Calculated properties

Crystal; Symmetry; Case; Functional; Substitution energy [eV]
rhombohedral K3SbSe4; #161; Cl atom occupying a Se lattice site (ClSe) (4-fold site), substitution level 1/16; PET-OMat-S+D3(BJ) (machine-learned potential); -1.46